Computed values

[PBEsol+DMFT] Co5Ni3 [Cmmm]: largest persistent d-electron local moment in the paramagnet = 1.008 μ_B, largest instantaneous d-shell magnetic moment = 1.674 μ_B, quasiparticle mass enhancement 1/Z = 2.564
[PBEsol+DMFT] HTT La2NiO4, +4.5% uniaxial strain along [001], other dimensions held (remark: not the ground state): largest persistent d-electron local moment in the paramagnet = 1.831 μ_B, largest instantaneous d-shell magnetic moment = 1.883 μ_B
[PBEsol+DMFT] TiGeO4 [I-4, no. 82], -0.75% biaxial strain in the (001) plane: largest persistent d-electron local moment in the paramagnet = 0.046 μ_B, largest instantaneous d-shell magnetic moment = 1.206 μ_B
[PBEsol+DMFT] Ba2Fe3O5 [Immm, no. 71]: largest persistent d-electron local moment in the paramagnet = 3.864 μ_B, largest instantaneous d-shell magnetic moment = 3.906 μ_B